Relaxed structures from a DFT study of these cases:
- a Si vacancy with added H near the interface of amorphous SiO2 on amorphous InGaZnO4
- a Si vacancy near the interface of amorphous SiO2 on amorphous InGaZnO4

They can include metastable forms and reference structures, such as a clean host or a free molecule. Learned potentials proposed many of the starting structures, and made any amorphous part.

A periodic cell (Ga20HIn20O150Si34Zn20, net moment 1 μB), relaxed in HSE06:
245
Lattice="11 0 0 0 11 0 0 0 26.3236" pbc="T T T"
Si 9.321 10.102 0.045
O 7.632 9.988 0.154
O 9.765 0.574 0.353
O 6.732 1.921 0.442
O 1.57 7.533 0.521
Zn 8.857 2.168 0.595
O 4.658 3.784 0.56
Zn 0.451 5.839 0.563
Ga 6.289 0.177 0.721
O 2.186 2.549 0.716
O 2.189 10.5 0.831
In 5.401 5.824 0.898
O 9.545 6.09 0.965
O 6.661 7.475 1.084
O 10.014 9.075 1.121
In 8.63 7.637 1.849
Ga 0.933 8.756 1.92
Zn 3.007 3.914 1.986
O 9.049 3.283 2.147
In 1.935 1.06 2.199
O 1.063 4.785 2.176
O 6.044 10.799 2.479
O 4.319 5.455 2.667
Ga 10.688 3.662 2.831
Zn 4.621 9.426 2.763
O 2.723 8.508 2.854
O 10.96 7.551 3.096
O 0.739 10.285 3.143
O 5.966 2.876 3.184
O 0.428 2.045 3.258
O 3.123 2.548 3.432
O 3.526 10.977 3.39
Zn 7.842 2.594 3.452
O 8.152 8.589 3.613
Ga 5.55 4.551 3.799
Zn 3.669 7.03 3.762
Zn 7.459 10.366 3.816
O 7.005 5.665 3.906
Zn 0.8 5.962 3.877
In 5.047 1.248 4.066
O 8.54 0.936 4.19
Ga 2.244 9.897 4.166
O 5.131 8.266 4.313
O 10.327 4.617 4.432
In 10.619 0.677 4.615
Zn 6.855 7.458 4.819
In 9.932 8.247 4.777
O 2.394 6.216 4.956
Ga 2.531 2.222 5.167
O 6.249 10.945 5.283
O 1.679 0.588 5.427
In 8.392 4.992 5.375
O 4.757 4.614 5.451
O 7.302 3.223 5.554
O 2.567 9.092 5.735
O 10.091 10.009 5.737
O 8.587 6.998 5.818
O 4.191 1.842 5.941
Zn 5.13 9.406 6.003
O 1.794 3.643 6.075
O 0.186 7.17 6.123
O 10.117 1.943 6.242
Zn 10.857 3.746 6.221
In 7.936 1.296 6.324
Ga 3.112 4.98 6.272
Ga 1.924 7.571 6.511
Ga 5.61 3.567 6.779
O 6.233 8.04 7.007
O 9.483 4.842 7.259
In 2.066 10.566 7.303
O 3.125 6.471 7.414
Ga 9.974 6.707 7.474
O 6.16 1.921 7.567
O 4.239 10.19 7.568
O 6.557 4.931 7.716
Zn 9.908 9.99 7.672
Ga 4.578 1 7.758
O 3.903 3.968 7.786
O 7.906 10.72 7.861
Zn 5.35 6.566 8.063
Ga 7.461 8.873 8.094
Zn 10.507 1.796 8.244
O 9.199 8.232 8.23
O 1.635 8.683 8.224
O 0.323 0.051 8.4
O 2.823 1.315 8.398
O 8.607 2.246 8.366
Ga 2.534 3.115 8.642
Ga 7.941 4 8.623
O 0.346 6.241 8.745
O 0.689 3.337 8.819
Ga 7.12 1.188 9.268
In 2.251 7.03 9.399
O 4.424 7.58 9.497
O 5.229 0.626 9.63
Ga 10.759 4.759 9.62
O 6.864 8.941 9.837
In 4.794 9.58 9.777
O 6.849 3.065 9.919
O 8.912 5.003 9.868
Zn 0.902 9.646 9.957
O 3.325 3.113 10.401
Zn 5.196 3.836 10.53
O 3.183 5.758 10.721
O 2.895 10.143 10.745
O 6.109 5.7 10.785
O 10.286 10.273 10.813
O 7.766 0.533 10.914
In 3.114 1.138 10.985
O 1.345 8.058 11.141
In 8.384 9.466 11.182
O 0.423 4.997 11.326
Ga 7.91 5.802 11.267
Ga 4.663 6.712 11.296
O 9.778 2.497 11.372
Zn 2.267 4.316 11.573
Ga 10.536 0.862 11.742
O 8.852 7.317 11.735
In 7.77 2.469 11.813
O 1.248 1.549 11.923
O 4.69 8.492 12.034
O 5.684 2.691 12.222
In 0.15 6.902 12.393
Zn 10.387 3.891 12.605
O 7.821 4.497 12.592
In 2.623 8.919 12.722
O 3.604 1.377 13.063
O 4.438 5.569 13.079
O 7.503 9.317 13.218
O 9.865 0.037 13.328
O 5.909 0.298 13.466
Si 5.133 1.744 13.462
O 2.276 4.172 13.513
O 2.163 6.876 13.476
Ga 5.634 9.34 13.453
O 10.426 8.442 13.639
O 10.213 5.547 13.668
O 1.36 10.232 13.728
In 6.107 4.458 13.8
Zn 8.56 7.732 13.849
Si 3.027 5.571 13.948
O 6.657 6.653 13.936
Zn 7.869 0.137 13.962
In 1.783 2.047 13.958
O 8.185 2.04 14.016
O 10.774 2.725 14.132
Si 10.823 9.934 14.083
O 5.773 7.469 14.409
O 4.029 9.395 14.459
O 5.348 2.772 14.686
Si 9.388 2.602 14.966
Si 9.699 5.514 15.218
O 8.918 4.085 15.441
O 3.405 5.578 15.523
O 8.753 6.762 15.499
O 10.375 10.12 15.647
O 2.179 1.82 15.891
O 0.04 5.458 16.12
Si 4.142 9.697 16.063
O 9.69 1.636 16.232
O 5.389 10.732 16.167
O 7.9 10.829 16.353
Si 9.513 0.076 16.608
H 7.399 6.767 16.59
O 2.827 10.37 16.693
O 4.619 8.41 16.878
O 6.555 6.508 17.014
Si 2.496 0.913 17.147
O 4.478 3.79 17.099
Si 3.528 5.084 17.063
Si 6.524 0.233 17.182
O 6.331 1.818 17.402
O 2.047 4.777 17.646
Si 0.544 5.383 17.625
Si 5.383 7.29 17.764
O 3.789 1.438 17.991
Si 4.972 2.533 17.961
O 4.228 6.182 18.018
O 9.899 10.772 18.131
O 1.261 0.903 18.191
O 0.556 6.896 18.217
O 10.541 4.485 18.521
O 6.512 10.499 18.615
Si 10.918 0.671 19.027
O 5.927 8.006 19.14
O 10.081 2.018 19.322
O 5.346 3.026 19.457
O 2.575 8.068 19.484
Si 1.151 7.318 19.642
Si 10.321 3.528 19.794
Si 5.925 9.516 19.756
O 4.378 9.846 20.12
O 0.174 8.331 20.437
O 0.266 10.955 20.416
O 3.115 3.937 20.488
O 1.378 5.987 20.513
O 0.637 3.498 20.716
Si 4.697 3.79 20.702
O 9.082 4.053 20.712
Si 3.346 8.77 20.721
O 5.269 5.297 20.854
Si 1.769 4.551 21.1
O 6.712 9.734 21.146
Si 0.635 9.649 21.27
O 4.08 7.624 21.611
O 2.223 9.543 21.59
Si 5.021 6.38 22.022
O 4.967 2.968 22.061
Si 8.811 3.933 22.299
O 6.485 6.925 22.381
O 7.544 2.991 22.577
O 1.896 4.759 22.69
O 10.884 9.719 22.679
Si 6.79 10.318 22.675
O 6.106 0.778 22.823
O 8.918 7.992 22.806
O 8.382 10.56 22.934
Si 6.117 2.37 23.013
O 10.159 3.415 23.016
O 8.524 5.381 23.015
Si 7.851 6.859 23.195
O 4.351 5.594 23.296
Si 9.459 9.436 23.339
O 6.173 9.318 23.761
Si 2.908 5.104 23.884
O 5.773 2.8 24.539
Si 10.576 3.471 24.582
O 2.366 6.394 24.717
O 0.749 2.394 24.831
O 2.971 3.745 24.778
O 7.579 6.922 24.799
O 9.667 9.44 24.931
O 2.995 0.967 25.105
O 2.832 9.133 25.076
O 10.9 4.967 25.157
O 9.149 3.21 25.339
Si 2.261 2.413 25.425
In 8.702 5.289 25.633
In 6.203 8.476 25.593
Si 2.761 7.622 25.703
Si 3.184 10.527 25.878
Si 5.954 3.217 26.092
O 4.315 7.316 26.165
O 6.865 4.57 26.266
O 4.797 10.347 26.289

A periodic cell (Ga20HIn20O150Si34Zn20, charge -1), relaxed in HSE06:
245
Lattice="11 0 0 0 11 0 0 0 26.3236" pbc="T T T"
Si 9.34 10.086 0.044
O 7.651 9.976 0.155
O 9.781 0.571 0.268
O 6.76 1.914 0.434
O 1.606 7.542 0.541
Zn 8.893 2.159 0.599
O 4.675 3.777 0.552
Zn 0.492 5.842 0.556
Ga 6.313 0.172 0.71
O 2.201 2.555 0.707
O 2.253 10.52 0.842
In 5.422 5.808 0.911
O 9.592 6.096 0.943
O 6.714 7.436 1.059
O 10.042 9.094 1.138
In 8.681 7.629 1.843
Zn 2.998 3.917 2.012
Ga 0.985 8.749 1.979
O 9.051 3.325 2.103
In 1.966 1.07 2.216
O 1.081 4.797 2.172
O 6.063 10.783 2.459
O 4.316 5.459 2.663
Ga 10.692 3.674 2.809
Zn 4.62 9.426 2.78
O 2.739 8.523 2.896
O 5.976 2.898 3.123
O 10.971 7.542 3.103
O 0.382 2.026 3.166
O 0.779 10.289 3.155
O 3.1 2.543 3.432
Zn 7.865 2.648 3.447
O 3.567 10.98 3.407
O 8.169 8.594 3.571
Ga 5.56 4.552 3.791
O 7.037 5.642 3.842
Zn 3.668 7.029 3.784
Zn 7.517 10.38 3.79
Zn 0.808 5.956 3.911
In 5.112 1.247 4.009
O 8.57 0.966 4.142
Ga 2.263 9.968 4.249
O 5.157 8.246 4.298
O 10.332 4.624 4.408
In 10.657 0.693 4.601
Zn 6.872 7.433 4.726
In 9.928 8.237 4.781
O 2.401 6.234 4.989
Ga 2.607 2.211 5.229
O 6.298 10.931 5.248
O 1.724 0.586 5.41
In 8.392 5.007 5.4
O 7.338 3.22 5.472
O 4.794 4.698 5.452
O 10.023 10.029 5.685
O 4.356 1.973 5.839
O 8.538 7.022 5.776
O 2.567 9.102 5.785
O 1.837 3.678 6.038
Zn 5.194 9.377 5.977
O 0.176 7.143 6.118
O 10.152 1.97 6.201
Zn 10.901 3.768 6.19
In 7.976 1.297 6.29
Ga 3.149 4.997 6.307
Ga 1.922 7.568 6.529
Ga 5.622 3.549 6.723
O 6.189 7.996 7.069
O 9.54 4.86 7.23
O 3.174 6.493 7.446
O 6.23 1.925 7.516
Ga 10.019 6.698 7.519
O 4.329 10.205 7.498
In 2.128 10.526 7.482
Zn 9.885 9.974 7.619
Ga 4.636 1.02 7.692
O 6.619 4.891 7.651
O 3.957 4.003 7.835
O 2.847 1.461 7.936
O 7.896 10.701 7.85
Zn 5.314 6.52 8.096
Ga 7.441 8.847 8.095
Zn 10.555 1.802 8.205
O 9.188 8.216 8.212
O 1.547 8.581 8.191
O 8.655 2.23 8.328
O 0.266 0.032 8.356
Ga 7.941 3.96 8.62
Ga 2.584 3.084 8.678
O 0.73 3.322 8.845
O 0.347 6.231 8.807
Ga 7.154 1.141 9.228
In 2.247 7.038 9.448
O 5.251 0.673 9.555
Ga 10.771 4.72 9.643
O 4.394 7.59 9.656
In 4.73 9.631 9.693
O 6.821 8.95 9.825
O 2.678 10.435 9.842
O 6.9 2.979 9.902
O 8.924 4.953 9.86
Zn 0.864 9.669 9.957
O 3.305 2.906 10.441
Zn 5.186 3.626 10.464
O 6.119 5.512 10.592
O 3.162 5.627 10.654
O 7.765 0.512 10.905
O 10.28 10.21 10.893
In 8.35 9.459 11.147
In 3.202 0.889 11.185
Ga 7.869 5.805 11.236
Ga 4.705 6.483 11.235
O 1.431 8.109 11.24
O 0.434 4.978 11.35
O 9.86 2.413 11.44
Zn 2.276 4.206 11.574
O 8.907 7.314 11.613
Ga 10.57 0.77 11.848
In 7.823 2.442 11.8
O 4.208 9.826 11.898
O 1.322 1.284 12.087
O 5.754 2.75 12.235
In 0.061 6.92 12.345
O 7.934 4.479 12.55
O 5.557 7.639 12.511
Zn 10.391 3.877 12.634
O 4.354 5.397 13.04
In 2.633 8.775 12.961
O 6.572 6.784 13.083
O 3.673 1.53 13.181
O 7.422 9.437 13.174
Ga 5.543 9.668 13.187
O 2.186 4.114 13.541
O 2.151 6.795 13.532
O 9.908 10.982 13.455
Si 5.202 1.934 13.551
O 5.957 0.491 13.653
In 6.199 4.658 13.702
O 10.241 5.525 13.685
Zn 8.313 7.72 13.711
O 10.277 8.352 13.703
O 1.339 10.02 13.93
Zn 7.903 0.146 14.037
In 1.8 2.021 14.038
O 8.255 2.033 14.021
Si 3.002 5.469 13.959
O 10.824 2.709 14.17
Si 10.776 9.8 14.195
O 4.201 9.21 14.48
O 5.452 3.023 14.709
Si 9.444 2.555 14.994
Si 9.576 5.506 15.164
O 8.369 6.557 15.244
O 8.987 4.02 15.512
O 3.438 5.522 15.523
O 10.33 9.981 15.764
O 2.197 1.705 15.96
Si 4.233 9.581 16.069
O 9.755 1.56 16.242
O 10.806 5.749 16.186
O 5.409 10.671 16.219
O 7.904 10.832 16.396
H 7.272 6.595 16.489
Si 9.515 0.024 16.668
O 2.889 10.233 16.673
O 4.697 8.295 16.881
Si 3.458 5.044 17.072
O 6.553 6.36 17.12
Si 6.527 0.205 17.222
Si 2.531 0.757 17.176
O 4.307 3.688 17.178
O 6.293 1.787 17.433
O 1.919 4.846 17.549
Si 0.438 5.504 17.62
Si 5.383 7.181 17.821
Si 4.918 2.462 18.006
O 3.8 1.298 18.053
O 4.179 6.112 18.059
O 1.298 0.69 18.221
O 9.862 10.755 18.211
O 0.536 6.982 18.277
O 10.484 4.566 18.53
O 6.548 10.449 18.644
Si 10.938 0.635 19.057
O 10.187 2.046 19.249
O 5.91 7.947 19.183
O 5.323 2.987 19.483
O 2.592 8.121 19.51
Si 1.175 7.366 19.685
Si 10.325 3.552 19.768
Si 5.955 9.468 19.781
O 4.423 9.848 20.162
O 3.106 3.922 20.502
O 1.435 6.026 20.526
O 0.206 8.363 20.505
O 0.242 10.991 20.496
O 0.625 3.562 20.71
Si 4.689 3.775 20.721
O 9.059 3.984 20.691
Si 3.369 8.795 20.759
O 5.257 5.286 20.86
Si 1.778 4.579 21.112
O 6.761 9.684 21.16
Si 0.66 9.685 21.332
O 4.082 7.625 21.634
O 2.256 9.592 21.622
Si 5.03 6.377 22.029
O 4.967 2.956 22.078
Si 8.816 3.904 22.285
O 6.5 6.914 22.366
O 7.546 2.972 22.586
O 1.904 4.78 22.701
O 10.918 9.722 22.745
Si 6.819 10.295 22.681
O 6.123 0.754 22.797
O 8.938 7.981 22.779
Si 6.122 2.344 23.019
O 10.168 3.398 23.002
O 8.543 5.371 22.955
O 8.409 10.547 22.951
Si 7.875 6.841 23.171
O 4.365 5.594 23.305
Si 9.474 9.41 23.357
O 6.199 9.298 23.764
Si 2.92 5.112 23.898
O 5.776 2.761 24.544
Si 10.594 3.467 24.569
O 2.388 6.404 24.733
O 0.773 2.394 24.809
O 2.988 3.748 24.773
O 7.612 6.896 24.772
O 9.657 9.366 24.948
O 3.015 0.972 25.089
O 10.924 4.963 25.138
O 2.854 9.139 25.081
O 9.17 3.206 25.328
Si 2.278 2.414 25.423
In 8.722 5.276 25.646
In 6.239 8.458 25.599
Si 2.789 7.633 25.721
Si 3.218 10.537 25.875
Si 5.97 3.204 26.091
O 6.877 4.562 26.236
O 4.344 7.319 26.174
O 4.835 10.353 26.248

A periodic cell (Ga20HIn20O150Si34Zn20, charge -3), relaxed in HSE06:
245
Lattice="11 0 0 0 11 0 0 0 26.3236" pbc="T T T"
O 6.892 4.601 0.022
O 4.408 7.325 0.009
O 7.708 10.058 0.102
O 9.832 0.654 0.185
O 6.747 1.939 0.421
Zn 0.532 5.845 0.515
Zn 8.867 2.182 0.596
O 4.671 3.823 0.638
O 1.636 7.535 0.597
Ga 6.325 0.191 0.724
O 2.137 2.54 0.684
O 9.659 6.149 0.92
O 2.231 10.521 0.874
O 6.866 7.529 1.043
O 10.144 9.191 1.048
In 5.598 5.853 1.222
In 8.853 7.729 1.814
Zn 2.876 3.976 1.927
Ga 0.978 8.817 1.981
O 9.002 3.367 2.077
In 1.922 1.107 2.234
O 0.984 4.809 2.151
O 6.057 10.757 2.466
O 4.023 5.458 2.65
Ga 10.626 3.688 2.842
Zn 4.569 9.454 2.785
O 2.698 8.581 2.913
O 5.868 2.797 3.118
O 6.628 5.602 3.136
O 10.89 7.636 3.131
O 0.315 2.037 3.171
O 0.762 10.362 3.158
O 2.987 2.636 3.403
Zn 7.804 2.735 3.43
O 3.55 0.026 3.451
O 8.171 8.678 3.473
Ga 5.293 4.441 3.676
Zn 3.547 7.039 3.785
Zn 7.567 10.438 3.755
Zn 0.701 5.993 3.879
O 8.564 1.026 4.109
In 5.16 1.159 4.111
Zn 6.773 7.29 4.15
O 5.098 8.236 4.282
Ga 2.224 10.01 4.264
O 10.328 4.614 4.449
In 10.616 0.709 4.63
In 9.758 8.213 4.889
O 2.292 6.218 4.983
Ga 2.603 2.256 5.171
O 7.319 3.213 5.345
O 8.237 6.865 5.316
O 6.399 10.902 5.294
O 1.706 0.653 5.43
O 4.81 4.775 5.411
In 8.325 4.935 5.729
O 9.96 10.048 5.728
O 4.331 2.049 5.814
O 2.353 9.092 5.774
Zn 5.381 9.284 6.04
O 10.085 2.028 6.206
O 1.914 3.627 6.234
Zn 10.953 3.817 6.215
O 0.04 7.165 6.193
In 7.968 1.281 6.323
Ga 3.17 5.075 6.296
Ga 1.786 7.58 6.573
Ga 5.578 3.511 6.65
O 6.393 8.099 7.224
O 9.693 4.939 7.27
O 4.277 10.275 7.268
In 2.181 10.533 7.43
O 6.244 1.959 7.464
O 6.833 4.771 7.466
O 2.925 6.459 7.463
Zn 10.035 9.964 7.723
Ga 4.774 0.931 7.814
O 4.063 4.055 7.812
Ga 10.189 6.673 7.789
O 8.03 10.758 7.976
O 9.24 8.204 8.114
O 2.998 1.39 8.246
Zn 10.539 1.826 8.174
Zn 5.854 6.565 8.237
O 0.395 0.133 8.328
O 1.531 8.643 8.286
Ga 7.555 8.963 8.333
O 8.648 2.228 8.44
Ga 2.538 3.162 8.451
O 0.692 3.322 8.755
Ga 7.845 3.886 8.8
O 0.442 6.18 9.014
Ga 7.372 1.07 9.429
O 4.489 7.784 9.398
O 5.542 0.504 9.52
In 2.367 7.055 9.481
Ga 10.809 4.61 9.81
O 8.955 4.87 9.88
O 6.263 5.696 9.95
O 6.757 2.946 10.027
O 7.027 9.01 10.08
Zn 0.991 9.568 10.145
Zn 5.049 3.997 10.162
In 4.927 9.656 10.161
O 3.142 3.136 10.254
O 2.884 10.309 10.287
O 3.53 5.731 10.61
O 10.258 10.139 10.675
In 2.792 1.222 10.834
Ga 4.944 6.858 10.981
O 8.158 0.663 11.088
Ga 7.814 5.909 11.159
O 9.155 7.143 11.283
O 1.518 7.976 11.317
O 0.668 4.936 11.396
Ga 10.176 0.81 11.546
O 9.844 2.661 11.467
In 8.6 9.137 11.57
Zn 2.65 4.449 11.731
O 1.034 1.238 11.887
In 7.801 2.692 11.951
O 4.494 8.63 12.031
O 6.38 6.936 12.125
O 4.904 3.804 12.156
In 10.991 6.811 12.378
O 7.6 4.648 12.533
O 6.104 1.529 12.708
Zn 10.918 3.706 12.756
O 3.518 1.598 12.884
Si 4.871 2.47 13.076
In 2.646 8.592 13.077
O 7.192 9.51 13.152
O 9.8 0.033 13.25
O 10.183 8.502 13.286
O 4.036 6.192 13.37
Zn 7.498 0.317 13.505
Ga 5.824 8.302 13.454
O 2.217 4.286 13.609
In 5.907 5.289 13.567
O 10.278 5.324 13.684
In 1.639 1.311 13.915
O 1.269 10.123 13.859
O 1.688 6.936 13.951
Si 10.636 9.85 13.983
O 8.243 1.998 14.1
Si 2.735 5.697 14.207
O 10.923 2.469 14.291
O 5.18 3.273 14.511
O 4.192 9.039 14.571
O 6.287 6.998 14.719
Si 9.476 2.435 15.04
Si 10.003 5.303 15.271
H 4.737 3.193 15.369
O 9.143 3.933 15.573
O 10.203 9.93 15.564
O 2.564 1.572 15.694
O 3.255 5.589 15.764
O 9.371 6.62 15.841
Zn 7.604 6.923 16.049
O 0.41 5.075 16.094
Si 4.286 9.492 16.118
O 5.438 10.65 16.171
O 9.656 1.428 16.307
Si 9.482 10.865 16.645
O 2.949 10.178 16.74
O 7.89 10.592 16.736
Si 2.649 0.758 17.048
O 4.524 3.695 17.072
O 4.757 8.318 17.094
Si 3.556 5.016 17.221
Si 6.481 0.119 17.302
O 6.341 1.737 17.449
Si 0.669 5.184 17.655
O 6.827 6.664 17.697
O 1.316 0.909 17.946
O 2.159 4.591 17.929
O 3.829 1.348 18.019
Si 4.993 2.454 18.011
Si 5.428 7.231 18.097
O 10.093 10.564 18.113
O 4.298 6.051 18.203
O 0.63 6.732 18.18
O 10.597 4.346 18.535
O 6.209 10.491 18.767
Si 0.09 0.556 18.902
O 10.231 1.856 19.324
O 5.297 3.011 19.492
O 5.644 8.013 19.535
Si 1.091 7.242 19.623
O 2.526 7.999 19.562
Si 10.386 3.378 19.797
Si 5.702 9.566 19.977
O 0.631 10.858 20.245
O 0.065 8.285 20.329
O 4.172 9.875 20.434
O 9.076 3.829 20.648
O 3.12 4.011 20.582
O 1.251 5.965 20.59
O 0.665 3.443 20.782
Si 4.692 3.784 20.758
O 5.351 5.251 20.928
Si 3.233 8.642 20.874
Si 1.738 4.558 21.179
Si 0.576 9.57 21.193
O 6.588 9.866 21.285
O 3.97 7.482 21.726
O 2.046 9.247 21.787
O 4.938 2.921 22.09
Si 5.028 6.328 22.088
Si 8.787 3.89 22.234
O 6.442 6.981 22.433
O 10.664 9.884 22.459
O 7.509 2.98 22.591
O 8.867 8.04 22.749
O 1.892 4.806 22.763
O 8.521 5.409 22.752
Si 6.667 10.359 22.833
O 10.127 3.421 22.994
O 6.005 0.813 23.051
Si 6.081 2.412 23.102
Si 7.869 6.838 23.135
O 8.251 10.598 23.094
Si 9.38 9.479 23.306
O 4.397 5.503 23.352
O 6.051 9.3 23.851
Si 2.944 5.072 23.954
O 5.763 2.942 24.585
Si 10.571 3.485 24.553
O 7.67 6.855 24.742
O 0.738 2.39 24.764
O 2.988 3.679 24.776
O 2.481 6.35 24.848
O 9.743 9.44 24.869
O 2.961 0.925 25.09
O 10.93 4.971 25.113
O 2.897 9.094 25.15
O 9.148 3.241 25.32
Si 2.231 2.371 25.408
In 6.252 8.428 25.64
In 8.716 5.285 25.714
Si 2.868 7.599 25.829
Si 3.213 10.519 25.916
Si 5.949 3.278 26.164
Si 9.392 10.168 26.289
O 4.822 10.392 26.306

A periodic cell (Ga20HIn20O150Si34Zn20, charge -3), relaxed in HSE06:
245
Lattice="11 0 0 0 11 0 0 0 26.3236" pbc="T T T"
O 4.385 7.37 0.009
Si 9.361 10.143 0.019
O 9.836 0.626 0.182
O 7.69 10.05 0.172
O 6.76 1.938 0.429
Zn 0.518 5.838 0.491
Zn 8.887 2.172 0.588
O 2.153 2.573 0.641
O 4.691 3.824 0.589
O 1.598 7.559 0.563
Ga 6.309 0.199 0.722
O 9.643 6.143 0.869
O 2.363 10.588 0.852
O 6.833 7.496 0.994
O 10.101 9.165 1.106
In 5.567 5.824 1.181
In 8.784 7.676 1.79
Zn 2.817 3.978 1.923
Ga 0.893 8.739 2.002
O 8.955 3.374 2.061
O 0.938 4.807 2.14
In 1.89 1.111 2.186
O 5.979 10.731 2.444
O 3.975 5.435 2.626
Ga 10.576 3.683 2.832
Zn 4.494 9.427 2.766
O 2.632 8.541 2.9
O 0.244 2.007 3.093
O 5.807 2.784 3.104
O 6.571 5.579 3.115
O 10.841 7.567 3.14
O 0.713 10.341 3.082
O 2.915 2.622 3.38
Zn 7.745 2.751 3.406
O 3.498 0 3.458
O 8.111 8.627 3.455
Ga 5.234 4.424 3.675
Zn 7.509 10.395 3.728
Zn 3.489 7.001 3.774
Zn 0.664 5.936 3.91
O 8.48 1.011 4.05
In 5.119 1.128 4.083
Zn 6.717 7.253 4.138
Ga 2.15 9.99 4.211
O 5.037 8.2 4.256
O 10.295 4.573 4.457
In 10.53 0.702 4.562
In 9.705 8.159 4.862
O 2.25 6.198 5.008
Ga 2.54 2.234 5.149
O 7.253 3.192 5.339
O 8.172 6.836 5.332
O 6.345 10.856 5.271
O 1.605 0.64 5.363
O 4.744 4.743 5.417
O 9.884 10.02 5.645
O 2.198 9.071 5.726
O 4.274 2.021 5.767
In 8.197 4.919 5.825
Zn 5.306 9.225 6.01
O 9.993 1.956 6.209
O 1.825 3.591 6.211
Zn 10.853 3.756 6.23
O 10.999 7.189 6.219
In 7.878 1.265 6.284
Ga 3.099 5.026 6.324
Ga 1.76 7.556 6.587
Ga 5.471 3.462 6.673
O 6.254 7.999 7.235
O 4.17 10.195 7.206
O 9.642 4.948 7.281
In 2.046 10.532 7.308
O 6.145 1.889 7.457
O 6.733 4.709 7.513
O 2.874 6.427 7.491
Zn 9.91 9.958 7.612
Ga 4.653 0.856 7.753
O 3.943 3.974 7.807
Ga 10.123 6.682 7.776
O 7.931 10.704 7.905
O 2.874 1.321 8.059
O 9.162 8.201 8.119
Zn 10.399 1.757 8.224
O 0.275 0.056 8.332
O 1.578 8.677 8.328
Ga 7.444 8.907 8.262
O 8.528 2.217 8.448
Ga 2.386 3.038 8.422
Zn 5.68 6.529 8.361
O 0.524 3.311 8.703
Ga 7.694 3.851 8.897
O 0.367 6.204 9.027
Ga 7.221 1.015 9.352
O 5.392 0.425 9.459
In 2.307 7.028 9.514
O 4.391 7.674 9.534
Ga 10.703 4.634 9.749
O 8.85 4.908 9.886
O 6.1 5.551 10.025
O 6.928 8.936 10.012
O 6.644 2.841 10.069
Zn 1.036 9.71 10.105
O 2.883 3.053 10.192
Zn 4.873 3.883 10.232
In 4.831 9.585 10.164
O 3.359 5.636 10.713
O 2.908 10.42 10.742
O 10.419 10.303 10.948
O 7.911 0.456 10.983
Ga 7.778 5.929 11.199
Ga 4.835 6.683 11.178
O 1.429 8.033 11.262
In 3.118 1.341 11.383
O 0.401 4.93 11.447
O 9.082 7.299 11.418
In 8.494 9.401 11.386
O 9.69 2.489 11.578
Zn 2.299 4.31 11.625
Ga 10.534 0.883 11.919
In 7.636 2.422 11.977
O 4.568 2.953 11.953
O 4.517 8.537 12.047
O 6.427 6.91 12.114
O 1.233 1.6 12.252
In 10.974 6.925 12.387
O 7.603 4.502 12.457
Zn 10.334 3.89 12.754
O 6.165 1.253 13.005
In 2.641 8.756 12.954
O 4.304 5.969 13.258
O 9.846 0.019 13.45
Si 4.981 2.3 13.393
Ga 5.818 8.267 13.441
O 7.382 9.383 13.352
O 2.307 4.223 13.611
O 3.646 1.383 13.651
O 1.903 6.868 13.698
O 10.159 8.415 13.726
O 10.038 5.563 13.781
O 1.306 10.018 13.834
Zn 7.585 0.218 13.929
In 6.209 5.237 13.858
Si 2.936 5.663 14.078
In 1.793 2.185 14.235
Si 10.749 9.861 14.161
O 8.258 1.997 14.282
O 10.8 2.805 14.336
O 5.42 3.433 14.432
Zn 8.418 7.833 14.508
O 4.29 9.027 14.52
O 6.594 7.099 14.674
Si 9.438 2.581 15.187
Si 9.8 5.464 15.391
O 9.002 4.066 15.708
O 3.348 5.647 15.661
O 10.41 10.042 15.759
O 9.008 6.717 15.964
Si 4.421 9.583 16.026
O 0.264 5.332 16.114
O 5.566 10.752 16.052
O 2.003 1.698 16.167
O 9.817 1.592 16.425
O 3.082 10.256 16.64
O 8.004 10.777 16.555
Si 9.605 0.027 16.73
H 7.65 6.607 16.907
O 5.009 8.432 16.984
O 4.501 3.772 17.139
Si 6.587 0.233 17.203
Si 2.622 0.715 17.229
Si 3.609 5.115 17.153
O 6.399 1.831 17.398
O 6.854 6.407 17.458
Si 0.661 5.383 17.651
O 2.164 4.81 17.833
Si 5.6 7.257 17.918
O 3.917 1.354 17.993
Si 5.032 2.512 17.972
O 4.37 6.201 18.079
O 0.616 6.921 18.196
O 10.038 10.688 18.246
O 1.54 0.474 18.421
O 10.625 4.526 18.553
O 6.437 10.533 18.65
Si 0.099 0.554 19.109
O 10.415 2.002 19.233
O 5.982 8.016 19.336
O 5.37 2.993 19.485
O 2.612 8.133 19.469
Si 1.197 7.364 19.617
Si 10.443 3.5 19.771
Si 5.95 9.559 19.834
O 4.411 9.87 20.243
O 0.212 8.359 20.43
O 3.16 3.969 20.541
O 1.451 6.053 20.509
O 9.104 3.862 20.619
O 0.258 10.974 20.602
Si 4.737 3.764 20.733
O 0.685 3.586 20.787
Si 3.377 8.758 20.751
O 5.353 5.252 20.889
Si 1.829 4.632 21.135
O 6.785 9.843 21.181
Si 0.673 9.621 21.351
O 4.069 7.559 21.598
O 2.258 9.496 21.654
Si 5.069 6.368 22.02
O 4.977 2.916 22.08
Si 8.829 3.902 22.209
O 6.507 6.984 22.334
O 7.546 3.005 22.559
O 1.957 4.891 22.715
O 8.938 8.006 22.739
Si 6.871 10.349 22.729
O 8.564 5.406 22.762
O 10.957 9.629 22.776
O 6.167 0.788 22.938
O 10.158 3.41 22.968
O 8.471 10.584 22.966
Si 6.141 2.386 23.059
Si 7.896 6.842 23.107
O 4.431 5.602 23.318
Si 9.49 9.401 23.362
O 6.277 9.298 23.772
Si 2.986 5.137 23.925
Si 10.602 3.482 24.526
O 5.802 2.865 24.558
O 0.788 2.406 24.72
O 3.025 3.733 24.731
O 7.644 6.848 24.704
O 2.49 6.394 24.825
O 3.021 0.976 25.034
O 9.642 9.347 24.953
O 10.947 4.976 25.077
O 2.892 9.133 25.117
O 9.19 3.222 25.307
Si 2.28 2.414 25.365
In 8.719 5.276 25.647
In 6.255 8.456 25.602
Si 2.851 7.644 25.815
Si 3.267 10.563 25.853
Si 5.973 3.262 26.128
O 4.892 10.395 26.162
O 6.906 4.59 26.289
